First-principles data

1. amorphous SiO2 with a surface OH density of 4.1 nm⁻², band of the wag of CH2 bonded to C and Si (one mode per cell) at the reacting site after the step O-H* + O-Si(nPr)Cl2* → (O)2Si(nPr)Cl* + HCl (earlier: Si(nPr)Cl3 binds at O-H and loses Cl as HCl), supercell cross-section 1.5 nm²: r2SCAN+rVV10 (remark: one small patch, and a learned potential made the glass; the product may have lower forms) share of the named motion in the band 72 %
2. a shorted capacitor of polar (Pca21) Hf0.5Zr0.5O2 (001) between Ti-ended TiN(111) electrodes, 8 cation planes thick, ordered alloy, rock-salt TiN strained to fit the film, abrupt single-domain model, polarization counted from cubic fluorite, with W in place of all the outermost cations and 1 O added for each outermost cation at its top interface: LDA on r2SCAN+rVV10 geometries (remark: not checked against measurements) energy difference between the polarities (polarized up minus down) -1.10 J/m²
3. wurtzite AlN [P63mc], Be on Al's site next to S on N's site, charge +1, spin 1/2, about Cs symmetry, nucleus: Be with 2 N at 1.63 Å and 1 S at 2.04 Å, part of the defect, 2.5 Å from the atom with the most spin: HSE06 isotropic ⁹Be hyperfine coupling a 1.74 MHz, axial ⁹Be hyperfine coupling b (A∥ = a + 2b) -0.67 MHz, quadrupole coupling eQVzz/h of ⁹Be -2.16 MHz, field-gradient asymmetry η 0.75, net spin on the atom (in its Voronoi cell) 0.011 electrons, net s spin on the atom (in its PAW sphere) -0.001 electrons
4. amorphous In-Ga oxide (In:Ga = 1:1), O atom (bonded to 1 In and 2 Ga; 1.54 Å from the defect) at interstitial H (charge -1; as a hydroxyl; nearest metals Ga at 2.3 Å, In at 2.6 Å, In at 2.7 Å, Ga at 2.7 Å and Ga at 2.7 Å): r2SCAN (remark: such values missed their lab check; a learned potential made the glass; metals trap two of the electrons, and in HSE06 such forms are almost never as stable as charge +1; includes a lasting rearrangement of the glass) quadrupole coupling C_Q of ¹⁷O 4.45 MHz, field-gradient asymmetry η 0.35
5. hydroxylated wurtzite ZnO(0001), with 5.6 bridging OH per nm², surface Zn atom (bonded to 3 O; 1.5 Å below the adsorbate-free surface's top heavy atom) beside intact adsorbed Si2H6, coverage 0.92 per nm²: r2SCAN on r2SCAN+rVV10 geometries (remark: the slab has an unscreened polarization field; at best metastable, as a reacted form is lower; a bond of the surface opens) Bader charge of Zn (ground state) 1.22 e, Bader charge of Zn (with the core hole, counting its charge) 1.80 e
6. monoclinic HfO2 [P2_1/c], defect pair of a substitutional In impurity at the Hf site and a substitutional Zr impurity at the Hf site, charge -1, atom: Zr with 7 O at 2.01 to 2.28 Å, part of the defect: PBEsol ΔSCF on r2SCAN geometries (remark: such values missed their lab check, which had only other elements) core-level Zr 3d binding-energy shift (relative to Zr on Hf's site at charge 0) -0.28 eV
7. gaseous PdCp2⁺, doublet, cation of: bis(cyclopentadienyl)palladium: ωB97X-D3(BJ) (remark: a structure keeps a stray imaginary mode) shortest Pd-C distance (center to ligand) 2.211 Å, longest Pd-C distance (center to ligand) 2.290 Å, Cp-Pd-Cp angle 180 degrees
8. gas-phase protolysis TaH3Cp2 + N2H4 → TaH2(NH2NH)Cp2 + H2: ωB97M-V//ωB97X-D3(BJ) (remark: this method missed its lab check on transition metals' reaction enthalpies) reaction enthalpy at 298 K 18.2 kJ/mol, Gibbs energy of reaction at 100 °C and 1 bar 33.5 kJ/mol, Gibbs energy of reaction at 200 °C and 1 bar 37.6 kJ/mol, Gibbs energy of reaction at 300 °C and 1 bar 41.3 kJ/mol, Gibbs energy of reaction at 400 °C and 1 bar 44.9 kJ/mol
9. ZnF2(110) with an extra ZnF2 formula unit, reaction Zn* + 2 F* + SiBr4(g) → ZnFBr(g) + SiFBr3(g) at the added Zn atom (originally bonded to 5 F), 1.65 nm^2 surface supercell: ωB97M-V//r2SCAN+rVV10 (remark: r2SCAN+rVV10 missed its lab check on which materials etch) overall reaction energy per atom removed 1.00 eV
10. γ-InSe:Cl (R3m) with 3.12% of Se replaced by Cl (5.3 × 10^20 cm^-3), bulk layered crystal, neutral periodic doping, site neighboring 3 In on the upper (+z) half of its layer, lattice not relaxed after doping (undoped r2SCAN+rVV10), without SOC: LAK on r2SCAN+rVV10 geometries (remark: not checked against measurements) band velocity relative to the undoped band's (corrected for the array's band folding, at the Fermi surface) 0.94, spectral weight kept by the unfolded band (at the Fermi surface) 95 %, share of the band on Cl (at the Fermi surface) 2.2 %, share of the band on the replaced atom before doping (at the Fermi surface) 1.2 %
11. amorphous In-Ga-Zn-O (In:Ga:Zn = 1:1:2), O vacancy holding one H (charge 0; as H on metal; the missing O was bonded to 1 In and 2 Zn; nearest metals Zn at 1.7 Å, Zn at 2.0 Å, In at 2.3 Å, Zn at 3.0 Å and Zn at 3.1 Å): LAK on r2SCAN geometries (remark: not checked against measurements; a learned potential made the glass; this form is never the stable one in HSE06) standard deviation of the whole ESR pattern from In, Ga and H hyperfine splittings 161.0 mT, standard deviation of the whole ESR pattern from In, Ga and H hyperfine splittings (without the nucleus that adds most) 51.7 mT, participation ratio of the spin (as a share of a cell of about 160 atoms) 0.048
12. Al8SbAs7 [F-43m], Cu on Al's site, an ordered alloy, on the 16e site with 3 As + 1 Sb neighbours at a mean 2.49 Å: HSE06 (remark: may be too deep; less sure for a partly filled d or f shell; this method missed its lab check) transition level above valence band (-1/-2) 1.26 eV, transition level below conduction band (-1/-2) 0.40 eV
13. Si(110) slab with every first-layer Si singly terminated by H, surface Si atom (bonded to 3 Si, and to O of the adsorbate; 0.2 Å above the adsorbate-free surface's top heavy atom) beside reacted RuO4 (split into HO3Ru (with H from the slab, on Si) and O (on Si)), surface coverage 0.80 nm⁻²: r2SCAN+rVV10 (remark: other products may be lower) shortest bond length Si-Si 2.36 Å, longest bond length Si-Si 2.53 Å, bond length Si-O (to the adsorbate) 1.61 Å
14. GaN, defect pair of a substitutional Ge impurity at the Ga site and a substitutional Zn impurity at the Ga site, charge 0, atom: N with 1 Ge at 1.85 Å, 2 Ga at 1.95 to 1.96 Å and 1 Zn at 2.07 Å, 1.8 Å from the defect: HSE06 ΔSCF on r2SCAN geometries (remark: such values missed their lab check) core-level N 1s binding-energy shift (relative to the perfect crystal) 0.13 eV
15. the reaction Ru(chd)(CO)3* → Ru(CO)3* + chd* on Ru(10-15) precovered with 5.9 NH per nm², 1.69 nm² cell, chd: 1,3-cyclohexadiene: r2SCAN+rVV10//rev-vdW-DF2 (remark: the same calculation in rev-vdW-DF2 missed its lab check on clean surfaces' barriers; the layer rearranges into a higher form than its reference, and a lower one may exist; the search may have missed a lower arrangement of the layer; DFT didn't follow the whole path) energy of the transition state relative to the gas-phase reactant -1.82 eV
16. O absorbed interstitially just under the (111) surface of Pt, O coverage 14.8 atoms/nm² (7 per cell), most weakly bound atom at its most stable subsurface site within 2.15 Å of the surface, the rest staying adsorbed: RPBE on rescaled rev-vdW-DF2 geometries (remark: the same calculation in rev-vdW-DF2 missed its lab check on pure metals; a host atom moved far off its site; metastable, as a structure with a displaced host atom lies lower; reference state: metastable, as a structure with a displaced host atom lies over 1 eV lower) energy relative to O on the surface -0.92 eV
17. gas-phase ligand-exchange TS for PtCl2(CO)2 + GeH4 → PtHCl(CO)2 + GeH3Cl, step 2 of 2 on the singlet surface: ωB97X-D3(BJ) Ge-Cl distance (bond that the reaction forms) 2.43 Å, Ge-Cl Mayer bond order (bond that the reaction forms) 0.66
18. a-In-Zn-O (cation ratio In:Zn = 5:1), In atom (bonded to 5 O at 2.07 to 2.33 Å), quenched, defect-free, sample ID 7: HSE06 on r2SCAN geometries (remark: such values missed their lab check, which had only other elements; a learned potential made the glass) quadrupole coupling C_Q of ¹¹⁵In 173 MHz
19. β-Si3N4(0001) with 6.0 NH2 and 6.0 NH per nm², reaction N-H* + AlMeCl2 → N-AlCl2* + CH4 (first ligand exchange), 1.50 nm² cell: transition-state theory on rev-vdW-DF2//r2SCAN+rVV10 (remark: r2SCAN+rVV10 missed its lab check on barriers) log10 of the rate constant of crossing the barrier in s⁻¹ (from the adsorbed state, 100 °C) -5.5, log10 of the rate constant of crossing the barrier in s⁻¹ (from the adsorbed state, 200 °C) -1.5, log10 of the rate constant of crossing the barrier in s⁻¹ (from the adsorbed state, 300 °C) 1.1, log10 of the rate constant of crossing the barrier in s⁻¹ (from the adsorbed state, 400 °C) 3.0
20. defect complex of an oxygen vacancy and an added sulfur atom near the a-HfO2/a-SiO2 heterointerface, 1.2 Å from interface 1 on the amorphous HfO2 side: HISS (remark: one site in one model; the passivant doesn't stay bonded at the defect; the defect moves or rebonds away from this site; includes a wider rearrangement of the stack; an unsure charge correction; the same calculation in HSE06 missed its lab check) transition level above valence band of amorphous HfO2 (+6/+4) 2.26 eV
21. a-In-Zn-O (cation ratio In:Zn = 2:1), O atom (bonded to 3 In and 1 Zn; 3.94 Å from the defect) at an O vacancy (charge 0; the missing O was bonded to 3 In; nearest metals In at 1.6 Å, In at 2.0 Å, In at 2.4 Å, Zn at 3.1 Å and In at 3.5 Å): r2SCAN (remark: such values missed their lab check; a learned potential made the glass) quadrupole coupling C_Q of ¹⁷O 1.74 MHz, field-gradient asymmetry η 0.81
22. O vacancy in amorphous In–Hf–Zn–O with a cation ratio In:Hf:Zn of 3:1:2, mean over sites, Fermi level at the conduction band minimum, against ½O2: HSE06 (relaxed in HSE06) (remark: a learned potential made the glass; not checked against measurements; some of its traps are shallow in r2SCAN, and may ionise in a larger cell; at some sites another trap is over 1 eV lower) formation energy (charge 0) 3.72 eV
23. Al4Sb3As [P-43m], Na on Al's site, an ordered alloy, in the growth that favours it most, with chemical potentials relative to the elements of -0.88 eV for Na and -0.48 eV for Al: r2SCAN+rVV10 with HSE06 band edges (remark: not converged with the cell's size; not checked against measurements) formation energy with Fermi level at valence band top (charge 0) 2.48 eV
24. clean rutile-type SnO2(110), etch step SOCl2(g) → Cl (on 1 Sn) + SOCl (on 1 O and 1 Sn) (SOCl2 breaking its S-Cl bond), supercell cross-section 1.29 nm²: RPBE//r2SCAN+rVV10 (remark: not checked against measurements; sensitive to the slab's thickness) reaction energy (from the separated reactants to the product) -1.18 eV